Simulation summary

hybrid DFT (HSE06) predicts that AgTlSe (Pnma) (-0.8% biaxial strain in the (010) plane) has a d_max from Ag to its first coordination shell of 2.973 Å and a strain along the (010) plane normal of 0.875 %. hybrid DFT (HSE06) gives Ag2CdSiSSe3 (Cm) (+1% biaxial strain in the (001) plane) a d_max from Ag to its first coordination shell of 2.667 Å and a strain along the (001) plane normal of -1.314 %. DFT (r2SCAN) predicts that ScPdAg intermetallic (Cmcm) has a d_max from Ag to its first coordination shell of 3.502 Å. DFT (r2SCAN) predicts that ordered Ag2ZnSiSe1.5S2.5 (P1) (+4.5% uniaxial strain along [100]) has a d_max from Ag to its first coordination shell of 2.762 Å and an average strain perpendicular to the loading direction of -1.478 %. DFT (r2SCAN) predicts that IrAgCu3 (Cm) (+3.6% biaxial strain in the (001) plane) has a d_max from Ag to its first coordination shell of 2.777 Å and a strain along the (001) plane normal of -2.837 %. DFT (r2SCAN) predicts that SrAgIn (Imm2) has a d_max from Ag to its first coordination shell of 3.598 Å. DFT (r2SCAN) predicts that CuAgGa2Br8 (C2) (at 1.5 GPa) has a d_max from Ag to its first coordination shell of 2.658 Å and a volumetric strain of -10.69 %. DFT (r2SCAN) gives ordered AgAlS0.5Te0.5Se (C2) (-0.5% biaxial strain in the (001) plane) a d_max from Ag to its first coordination shell of 2.786 Å and a strain along the (001) plane normal of 0.587 %. DFT (r2SCAN) predicts that Ag2HgGeSSe3 (Cm) (+1% biaxial strain in the (001) plane) has a d_max from Ag to its first coordination shell of 2.678 Å and a strain along the (001) plane normal of -1.412 %. hybrid DFT (HSE06) predicts that the silver arsenide Ag3As11 (Cm) (-2% biaxial strain in the (001) plane) has a d_max from Ag to its first coordination shell of 2.715 Å. DFT (r2SCAN) predicts that the sodium silver gold fluoride Na3Ag2AuF6 (C2/m) (+0.8% biaxial strain in the (001) plane) has a d_max from Ag to its first coordination shell of 2.072 Å and a strain along the (001) plane normal of -0.375 %.